At the GGA-PBEsol level, ZrPt4Sn (F-43m, No. 216) (fixed ZrNi4Sn cell) shows a lowest optical-branch frequency at the BZ center (negative for an imaginary mode) of -120.5 cm⁻¹.